KNa2YBrCl5 (P1) by SCAN (remark: doubtful: it includes the strain energy of another functional's geometry) -> mixing enthalpy with respect to R3 KNa2YCl6 and R3 KNa2YBr6 -1.460 meV per atom